DFT results

Within r2SCAN, Hf$_2$Al$_6$Si (space group C2/m, No. 12) is found to have an elastic constant C$_{46}$ of 2.7 GPa.
Within r²SCAN+U, Cr2RhWO8 (space group Cmmm) is found to have an elastic constant C$_{11}$ of 568 GPa, an elastic constant C$_{12}$ of 30.4 GPa, an elastic constant C$_{13}$ of 154 GPa, an elastic constant C$_{22}$ of 434 GPa, an elastic constant C$_{23}$ of 170 GPa and an elastic constant C$_{33}$ of 424 GPa.
Within r2SCAN, YTiAu$_4$ (space group P4/mmm, No. 123) is found to have an elastic constant C$_{11}$ of 151 GPa, an elastic constant C$_{12}$ of 127 GPa, an elastic constant C$_{13}$ of 100 GPa, an elastic constant C$_{33}$ of 228 GPa, an elastic constant C$_{44}$ of 43.4 GPa and an elastic constant C$_{66}$ of 88.9 GPa.
Within r2SCAN, Rh$_7$Pt$_5$ (space group C2/m, No. 12) is found to have an elastic constant C$_{44}$ of 154 GPa, an elastic constant C$_{55}$ of 139 GPa, an elastic constant C$_{66}$ of 150 GPa, an elastic constant C$_{15}$ of 1.2 GPa, an elastic constant C$_{25}$ of -2.8 GPa and an elastic constant C$_{35}$ of 2.0 GPa.
Within r²SCAN+rVV10, C8H8N2O2S4Zn (space group P-1) is found to have an elastic constant C$_{24}$ of 2.1 GPa, an elastic constant C$_{25}$ of -0.9 GPa, an elastic constant C$_{26}$ of -0.1 GPa, an elastic constant C$_{34}$ of 2.2 GPa, an elastic constant C$_{35}$ of 6.0 GPa and an elastic constant C$_{36}$ of 0.9 GPa.
NaBaP3O9·3H2O (space group P-1) was studied in r2SCAN, where its elastic constant C$_{44}$ equals 13.1 GPa, its elastic constant C$_{55}$ equals 14.7 GPa, its elastic constant C$_{66}$ equals 12.2 GPa, its elastic constant C$_{14}$ equals -1.8 GPa, its elastic constant C$_{15}$ equals -6.7 GPa and its elastic constant C$_{16}$ equals 5.9 GPa.
Within r²SCAN+rVV10, Ba$_2$P$_7$Cl (space group P2$_1$/m, No. 11) is found to have an elastic constant C$_{11}$ of 53.7 GPa, an elastic constant C$_{12}$ of 22.0 GPa, an elastic constant C$_{13}$ of 26.3 GPa, an elastic constant C$_{22}$ of 54.3 GPa, an elastic constant C$_{23}$ of 19.4 GPa and an elastic constant C$_{33}$ of 62.7 GPa.
CoPdP (space group P4/nmm, No. 129) was studied in r2SCAN, where its elastic constant C$_{11}$ equals 281 GPa, its elastic constant C$_{12}$ equals 145 GPa, its elastic constant C$_{13}$ equals 140 GPa, its elastic constant C$_{33}$ equals 382 GPa, its elastic constant C$_{44}$ equals 54.8 GPa and its elastic constant C$_{66}$ equals 92.5 GPa.
Within r²SCAN+rVV10, C8H9F8N4NiP (space group C2/c) is found to have an elastic constant C$_{44}$ of 6.5 GPa, an elastic constant C$_{55}$ of 9.8 GPa, an elastic constant C$_{66}$ of 39.7 GPa, an elastic constant C$_{15}$ of -4.5 GPa, an elastic constant C$_{25}$ of -1.3 GPa and an elastic constant C$_{35}$ of -6.6 GPa.
Within r2SCAN, KCd$_4$V$_3$O$_{12}$ (space group Cc, No. 9) is found to have an elastic constant C$_{11}$ of 144 GPa, an elastic constant C$_{12}$ of 58.8 GPa, an elastic constant C$_{13}$ of 73.8 GPa, an elastic constant C$_{22}$ of 149 GPa, an elastic constant C$_{23}$ of 67.4 GPa and an elastic constant C$_{33}$ of 142 GPa.
calcium stannate (space group C2/c, No. 15) was studied in r2SCAN, where its elastic constant C$_{46}$ equals 3.5 GPa.
Within r2SCAN, Sc$_4$NiAl$_{12}$ (space group Im$\bar{3}$m, No. 229) is found to have an elastic constant C$_{11}$ of 197 GPa, an elastic constant C$_{12}$ of 47.9 GPa and an elastic constant C$_{44}$ of 73.2 GPa.
Within r2SCAN, La$_3$In$_3$Al (space group C2/m, No. 12) is found to have an elastic constant C$_{46}$ of -0.3 GPa.
Within r2SCAN, Sr$_4$Ga$_2$O$_7$ (space group P2$_1$/c, No. 14) is found to have an elastic constant C$_{46}$ of -1.0 GPa.
Within r²SCAN+rVV10, Ta2PtSe6 (space group C2/m) is found to have an elastic constant C$_{11}$ of 42.4 GPa, an elastic constant C$_{12}$ of 12.0 GPa, an elastic constant C$_{13}$ of 18.5 GPa, an elastic constant C$_{22}$ of 153 GPa, an elastic constant C$_{23}$ of 29.9 GPa and an elastic constant C$_{33}$ of 151 GPa.
Within r2SCAN, Ba$_2$CaSn$_2$ (space group C2/m, No. 12) is found to have an elastic constant C$_{46}$ of 0.0 GPa.
Within r²SCAN+rVV10, Zr$_3$AsTe$_3$ (space group P2$_1$/m, No. 11) is found to have an elastic constant C$_{11}$ of 115 GPa, an elastic constant C$_{12}$ of 55.4 GPa, an elastic constant C$_{13}$ of 17.9 GPa, an elastic constant C$_{22}$ of 115 GPa, an elastic constant C$_{23}$ of 13.0 GPa and an elastic constant C$_{33}$ of 150 GPa.
NaPd3O4 (space group Pm-3n) was studied in r2SCAN, where its elastic constant C$_{11}$ equals 300 GPa, its elastic constant C$_{12}$ equals 130 GPa and its elastic constant C$_{44}$ equals 49.6 GPa.
Within r2SCAN, Zr$_2$NiPdAg$_2$In$_2$ (space group P$\bar{4}$m2, No. 115) is found to have an elastic constant C$_{11}$ of 201 GPa, an elastic constant C$_{12}$ of 72.8 GPa, an elastic constant C$_{13}$ of 125 GPa, an elastic constant C$_{33}$ of 149 GPa, an elastic constant C$_{44}$ of 66.0 GPa and an elastic constant C$_{66}$ of 15.4 GPa.
Within r2SCAN, Y$_4$Rh$_3$Ga (space group Pmm2, No. 25) is found to have an elastic constant C$_{44}$ of 41.8 GPa, an elastic constant C$_{55}$ of 27.0 GPa and an elastic constant C$_{66}$ of 40.5 GPa.
Within r2SCAN, CoNi$_3$ (space group Cmmm, No. 65) is found to have an elastic constant C$_{11}$ of 412 GPa, an elastic constant C$_{12}$ of 175 GPa, an elastic constant C$_{13}$ of 79.8 GPa, an elastic constant C$_{22}$ of 308 GPa, an elastic constant C$_{23}$ of 164 GPa and an elastic constant C$_{33}$ of 414 GPa.
Within r2SCAN, Hf7TiO16 (space group P1) is found to have an elastic constant C$_{44}$ of 89.2 GPa, an elastic constant C$_{55}$ of 103 GPa, an elastic constant C$_{66}$ of 137 GPa, an elastic constant C$_{14}$ of -8.0 GPa, an elastic constant C$_{15}$ of 10.2 GPa and an elastic constant C$_{16}$ of -2.6 GPa.
Within r²SCAN+rVV10, magnesium thioaluminate (space group R$\bar{3}$m, No. 166) is found to have an elastic constant C$_{11}$ of 118 GPa, an elastic constant C$_{12}$ of 42.8 GPa, an elastic constant C$_{13}$ of 14.6 GPa, an elastic constant C$_{33}$ of 50.4 GPa, an elastic constant C$_{44}$ of 13.2 GPa and an elastic constant C$_{14}$ of -2.0 GPa.
Within r²SCAN+rVV10, Mg$_2$Cd$_2$TeSe$_3$ (space group C2, No. 5) is found to have an elastic constant C$_{44}$ of 22.1 GPa, an elastic constant C$_{55}$ of 13.4 GPa, an elastic constant C$_{66}$ of 22.1 GPa, an elastic constant C$_{15}$ of -6.7 GPa, an elastic constant C$_{25}$ of 0.0 GPa and an elastic constant C$_{35}$ of 6.4 GPa.
Ni$_3$MnSe$_6$ (space group R3, No. 146) was studied in r2SCAN, where its elastic constant C$_{11}$ equals 135 GPa, its elastic constant C$_{12}$ equals 56.5 GPa, its elastic constant C$_{13}$ equals 64.6 GPa, its elastic constant C$_{33}$ equals 104 GPa, its elastic constant C$_{44}$ equals 37.3 GPa and its elastic constant C$_{14}$ equals -3.3 GPa.
Y$_2$InSe (space group Cmcm, No. 63) was studied in r²SCAN+rVV10, where its elastic constant C$_{44}$ equals 32.4 GPa, its elastic constant C$_{55}$ equals 76.9 GPa and its elastic constant C$_{66}$ equals 34.2 GPa.
Ni3InSn2 (space group P6/mmm) was studied in r2SCAN, where its elastic constant C$_{11}$ equals 199 GPa, its elastic constant C$_{12}$ equals 96.9 GPa, its elastic constant C$_{13}$ equals 71.3 GPa, its elastic constant C$_{33}$ equals 247 GPa and its elastic constant C$_{44}$ equals 57.0 GPa.
Within r2SCAN, SrCa$_3$Rh (space group Pm, No. 6) is found to have an elastic constant C$_{11}$ of 32.9 GPa, an elastic constant C$_{12}$ of 15.9 GPa, an elastic constant C$_{13}$ of 12.5 GPa, an elastic constant C$_{22}$ of 44.3 GPa, an elastic constant C$_{23}$ of 18.2 GPa and an elastic constant C$_{33}$ of 29.1 GPa.
LaTiVO$_6$ (space group P3, No. 143) was studied in r2SCAN, where its elastic constant C$_{11}$ equals 242 GPa, its elastic constant C$_{12}$ equals 115 GPa, its elastic constant C$_{13}$ equals 83.7 GPa, its elastic constant C$_{33}$ equals 169 GPa, its elastic constant C$_{44}$ equals 49.0 GPa and its elastic constant C$_{14}$ equals -4.9 GPa.
La$_2$CoGa$_2$ (space group P$\bar{1}$, No. 2) was studied in r2SCAN, where its elastic constant C$_{44}$ equals 26.8 GPa, its elastic constant C$_{55}$ equals 35.2 GPa, its elastic constant C$_{66}$ equals 18.1 GPa, its elastic constant C$_{14}$ equals -0.1 GPa, its elastic constant C$_{15}$ equals -6.2 GPa and its elastic constant C$_{16}$ equals -6.6 GPa.
Ca$_2$Mg$_2$Al$_{15}$ (space group R$\bar{3}$m, No. 166) was studied in r2SCAN, where its elastic constant C$_{11}$ equals 117 GPa, its elastic constant C$_{12}$ equals 46.4 GPa, its elastic constant C$_{13}$ equals 43.0 GPa, its elastic constant C$_{33}$ equals 116 GPa, its elastic constant C$_{44}$ equals 22.0 GPa and its elastic constant C$_{14}$ equals -3.0 GPa.
Within r²SCAN+rVV10, bromotrifluoromethane (space group P2$_1$/c, No. 14) is found to have an elastic constant C$_{46}$ of -1.9 GPa.